Computed values

Q: What does B3LYP-D4/C-PCM with no outer waters give for [Ni(C6H4O2)(H2O)4](aq) (octahedral, triplet, ligand bound by 2 phenolic O; ligand, in any protonation state: catecholate) (remark: a structure keeps a stray imaginary mode)?
A: The highest harmonic wavenumber is 3831 cm-1.

Q: What does B3LYP-D4/C-PCM with no outer waters give for [In(C3H3NS)(H2O)5]³⁺(aq) (octahedral, singlet, ligand bound by 1 ring N; ligand, in any protonation state: thiazole)?
A: The highest harmonic wavenumber is 3793 cm-1.

Task: estimate the B3LYP-D4/C-PCM with no outer waters result for the CH3N4⁺ cation in water (singlet, protonated at ring N ×2; ligand, in any protonation state: tetrazolate).
Answer: highest harmonic wavenumber 3527 cm-1

Q: What does B3LYP-D4/C-PCM with no outer waters give for aqueous [Hg(C3H4N2)(H2O)5]²⁺ (distorted octahedral, singlet, ligand bound by 1 ring N, protonated at ring N; ligand, in any protonation state: imidazole)?
A: The highest harmonic wavenumber is 3838 cm-1.

Q: What does B3LYP-D4/C-PCM with no outer waters give for the [Ga(NH3)3(OH)(H2O)2]2+ cation in aqueous media (octahedral coordination, spin singlet)?
A: The highest harmonic wavenumber is 3826 cm-1.

Task: estimate the B3LYP-D4/C-PCM with no outer waters result for aqueous [Cu(C3H4N2)(OH)(H2O)3]⁺ (square pyramidal, doublet, ligand bound by 1 ring N, protonated at ring N; ligand, in any protonation state: pyrazole).
Answer: highest harmonic wavenumber 3838 cm-1

Task: estimate the B3LYP-D4/C-PCM with no outer waters result for the [Y(NO3)(H2O)7]2+ cation in aqueous media (capped square antiprismatic, singlet, ligand bound by 2 O; ligand, in any protonation state: nitrate).
Answer: highest harmonic wavenumber 3840 cm-1

Task: estimate the B3LYP-D4/C-PCM with no outer waters result for aqueous [Co(NH3)5(OH)]²⁺ (octahedral, singlet).
Answer: highest harmonic wavenumber 3798 cm-1

Task: estimate the B3LYP-D4/C-PCM with no outer waters result for [AsCl(OH)2](aq) (trigonal-pyramidal geometry, singlet state).
Answer: highest harmonic wavenumber 3723 cm-1

Task: estimate the B3LYP-D4/C-PCM with no outer waters result for aqueous [RuO3(OH)2]²⁻ (trigonal bipyramidal, triplet).
Answer: highest harmonic wavenumber 3791 cm-1

Q: What does B3LYP-D4/C-PCM with no outer waters give for aqueous [CoF(OH)(H2O)4]⁺ (octahedral, singlet)?
A: The highest harmonic wavenumber is 3791 cm-1.

Task: estimate the B3LYP-D4/C-PCM with no outer waters result for C2HF3O2 in aqueous solution (singlet, protonated at carboxyl O; ligand, in any protonation state: trifluoroacetate).
Answer: highest harmonic wavenumber 3671 cm-1

Q: What does B3LYP-D4/C-PCM with no outer waters give for aqueous [CuF3(H2O)]⁻ (square planar, doublet)?
A: The highest harmonic wavenumber is 3821 cm-1.

Task: estimate the B3LYP-D4/C-PCM with no outer waters result for the [Ti(OH)(H2O)5]2+ cation in aqueous media (octahedral, one unpaired electron).
Answer: highest harmonic wavenumber 3825 cm-1

Q: What does B3LYP-D4/C-PCM with no outer waters give for aqueous [Hf(C2H6O7P2)(H2O)6]²⁺ (square antiprismatic, singlet, ligand bound by 2 phosphoryl O, protonated at alcohol O and phosphoryl O ×2; ligand, in any protonation state: 1-hydroxyethane-1,1-diphosphonate)?
A: The highest harmonic wavenumber is 3815 cm-1.

Task: estimate the B3LYP-D4/C-PCM with no outer waters result for the aqueous [Zn(OH)4]²⁻ ion (tetrahedral configuration, multiplicity 1).
Answer: highest harmonic wavenumber 3812 cm-1

Q: What does B3LYP-D4/C-PCM with no outer waters give for aqueous-phase [SbCl4(H2O)]− (distorted square-based pyramid, 2S+1 = 1)?
A: The highest harmonic wavenumber is 3829 cm-1.

Q: What does B3LYP-D4/C-PCM with no outer waters give for aqueous [Hf(C2O4)(OH)3(H2O)]⁻ (distorted octahedral, singlet, ligand bound by 2 carboxyl O; ligand, in any protonation state: oxalate)?
A: The highest harmonic wavenumber is 3848 cm-1.

Task: estimate the B3LYP-D4/C-PCM with no outer waters result for the [TiCl2(H2O)4]2+ cation in aqueous media (octahedral coordination, spin singlet).
Answer: highest harmonic wavenumber 3785 cm-1

Q: What does B3LYP-D4/C-PCM with no outer waters give for [RuO(O2)(OH)2(H2O)](aq) (trigonal bipyramidal, triplet, ligand bound by 1 O; ligand, in any protonation state: peroxide) (remark: a ligand is largely a radical, so the oxidation state is only formal)?
A: The highest harmonic wavenumber is 3787 cm-1.

Q: What does B3LYP-D4/C-PCM with no outer waters give for the [Ce(C2HO4)(H2O)7]2+ cation in aqueous media (capped square antiprismatic, doublet, ligand bound by 2 carboxyl O, protonated at carboxyl O; ligand, in any protonation state: oxalate)?
A: The highest harmonic wavenumber is 3841 cm-1.

Task: estimate the B3LYP-D4/C-PCM with no outer waters result for the [Al(C2H3O3)(H2O)4]2+ cation in aqueous media (octahedral, singlet, ligand bound by 1 alcohol OH and 1 carboxyl O, protonated at coordinated alcohol O; ligand, in any protonation state: glycolate).
Answer: highest harmonic wavenumber 3799 cm-1

Q: What does B3LYP-D4/C-PCM with no outer waters give for the [In(HSO4)(H2O)5]2+ cation in aqueous media (octahedral, singlet, ligand bound by 1 sulfuryl O, protonated at sulfuryl O; ligand, in any protonation state: sulfate)?
A: The highest harmonic wavenumber is 3786 cm-1.

Q: What does B3LYP-D4/C-PCM with no outer waters give for the [Ni(C10H8N2)(H2O)4]2+ cation in aqueous media (octahedral, triplet, ligand bound by 2 ring N; ligand, in any protonation state: 2,2′-bipyridine)?
A: The highest harmonic wavenumber is 3826 cm-1.